r²SCAN gives Sc3MoO6 (R-3) a bulk modulus of 187 GPa.